DFT results

Within r2SCAN+rVV10 with HSE06 band edges, the HfS2/MoSeS vdW heterojunction is found to have a CBO (HfS2 − MoSeS) of -0.505 eV. the PtSSe/WSeS vdW heterojunction was studied in r2SCAN+rVV10 with HSE06 band edges, where its CBO (PtSSe − WSeS) equals 0.0880 eV.